We ran r2SCAN+rVV10 on Ni substituting for Pd (next to 12 Cu) in Pd3Cu7 in P-1 (1 in 9) (remark: doubtful: it includes the strain energy of another functional's geometry) and found that its energy of substitution is 0.66 eV. When In substituting for Ga (In_Ga) in V3Ga2C in P4_132, #213 (substitution level 1/8) is calculated with r2SCAN+rVV10+SOC, the energy of substitution is 1.37 eV. When Cl substituting for Se (site 4 of 4) in Mg3Pb4S3Se4 in Cm (1 in 12) is calculated with N12 (remark: doubtful: it includes the strain energy of another functional's geometry), the energy of substitution is -0.41 eV. We ran PET-OMat-S (machine-learned potential) on Na substituting for Ni (Na_Ni) in L10 NiPt (substitution level 1/16) and found that its energy of substitution is 0.87 eV. We ran mBEEF on Sb substituting for Pt (next to 3 Pt and 3 Te) in Pt2Te3 in R-3m (1 in 16) (remark: doubtful: it includes the strain energy of another functional's geometry) and found that its energy of substitution is 1.47 eV. We ran MACE-MPA-0 (machine-learned potential) on Pd substituting for Co (Pd_Co) in L21 HfCo2Sn (substitution level 1/16) and found that its energy of substitution is -0.19 eV. We ran r²SCAN on Ga substituting for Hg (Ga_Hg) in ordered Mg0.5Cd0.25Hg0.25Se in I-42m, #121 (substitution level 1/4) and found that its energy of substitution is 0.17 eV. We ran PBEsol+D3(BJ) on S substituting for O (S_O) (site 3 of 3) in Ba3La4O9 in R3, #146 (substitution level 1/18) (remark: doubtful: it includes the strain energy of another functional's geometry) and found that its energy of substitution is 1.71 eV. When Bi substituting for Te (site 3 of 8) in W2MoVTe8 in P3m1 (1 in 24) is calculated with r2SCAN+rVV10, the energy of substitution is 1.29 eV. When Al substituting for Ge (Al_Ge) (site 1 of 3) in RhGe4 in P3_121, #152 (substitution level 1/24) is calculated with r2SCAN+SOC (remark: doubtful: it includes the strain energy of another functional's geometry), the energy of substitution is -0.69 eV. When In substituting for Pd (In_Pd) (site 2 of 3) in La2Pd4Al3Si in P-4m2, #115 (substitution level 1/16) is calculated with r2SCAN+SOC, the energy of substitution is 0.95 eV. When Sc substituting for La (Sc_La) in La2CuO4 in Cmce, #64 (substitution level 1/8) is calculated with r²SCAN, the energy of substitution is 0.74 eV. When Hg substituting for Ga (Hg_Ga) in Ca3GaO in Pm-3m, #221 (substitution level 1/7) is calculated with PET-OMAD-S (machine-learned potential), the energy of substitution is -0.10 eV. When Sr substituting for Sc in ScAl4N5 in I-4m2 (1 in 5) is calculated with SevenNet-0+D3(BJ) (machine-learned potential), the energy of substitution is 4.10 eV. We ran r²SCAN on S substituting for N (S_N) (4-fold site) in Ba5TaN4F2 in Cm, #8 (substitution level 1/12) (remark: doubtful) and found that its energy of substitution is -0.55 eV. We ran GGA-PBEsol on Al substituting for Pt in L12 Pt3In in Pm-3m (1 in 24) and found that its energy of substitution is -1.68 eV. When Cd substituting for Zn (Cd_Zn) in ZnTiSiO5 in Cc, #9 (substitution level 1/4) is calculated with r2SCAN+D3(BJ)-ATM, the energy of substitution is 0.49 eV. When Pb substituting for Al in Cu2Al2S3Se in C2 (1 in 8) is calculated with vdW-DF-cx (remark: doubtful: it includes the strain energy of another functional's geometry), the energy of substitution is 2.81 eV. We ran HSE on Hf substituting for Zr (Hf_Zr) in Zr6PtPd in Pm-3, #200 (substitution level 1/24) and found that its energy of substitution is 0.07 eV. When Al substituting for Fe (Al_Fe) in FeGa5 in I4/mcm, #140 (substitution level 1/8) is calculated with PET-OMat-S (machine-learned potential), the energy of substitution is 0.98 eV. When Al substituting for Ta (Al_Ta) in α-Ta2C in P-3m1, #164 (substitution level 1/18) is calculated with PET-OMAD-S (machine-learned potential), the energy of substitution is 1.56 eV. When Ba substituting for Sr in SrPd2Ga5 in Immm (1 in 4) is calculated with HSE (remark: doubtful: it includes the strain energy of another functional's geometry), the energy of substitution is -0.05 eV. We ran r²SCAN on Rh substituting for As (Rh_As) in luzonite Cu3AsS4 (substitution level 1/4) and found that its energy of substitution is -0.37 eV. We ran BEEF-vdW on Si substituting for Sn (Si_Sn) in NiAs-type SnCu (substitution level 1/16) and found that its energy of substitution is 0.69 eV. When I substituting for Te (I_Te) (site 2 of 3) in Cd3SeTe2 in P-4m2, #115 (substitution level 1/8) is calculated with rVV10 (remark: doubtful: it includes the strain energy of another functional's geometry), the energy of substitution is 0.19 eV. When Pt substituting for Pd (Pt_Pd) (next to 4 Cr and 8 Pd) in CrPd6Ga in P4/mmm, #123 (substitution level 1/24) is calculated with GGA-PBEsol, the energy of substitution is -0.28 eV. We ran r²SCAN on Sb substituting for Se (Sb_Se) in SrGa2Se2Te2 in Cccm, #66 (substitution level 1/8) and found that its energy of substitution is 2.25 eV. We ran LDA on Ga substituting for In (Ga_In) (next to 1 As and 3 Sb) in ordered In0.75Al0.25As0.5Sb0.5 in R3m, #160 (substitution level 1/12) (remark: doubtful: it includes the strain energy of another functional's geometry) and found that its energy of substitution is -0.24 eV. We ran r²SCAN on Ta substituting for Ga (Ta_Ga) (2-fold site) in FeGa3 in P4_2/mnm, #136 (substitution level 1/24) (remark: doubtful: it includes the strain energy of another functional's geometry) and found that its energy of substitution is 1.56 eV. When As substituting for Ge (6-fold site) in Ni3Ge2 in P2/c (1 in 12) is calculated with GGA-PBEsol, the energy of substitution is 0.33 eV. When Sn substituting for Al (Sn_Al) in CoAgAl2 in P-3m1, #164 (substitution level 1/18) is calculated with MACE-MPA-0 (machine-learned potential), the energy of substitution is 0.90 eV. When Ge substituting for Te (Ge_Te) in hexagonal GaTe in P6_3/mmc, #194 (substitution level 1/16) is calculated with r2SCAN+D3(BJ), the energy of substitution is 1.90 eV.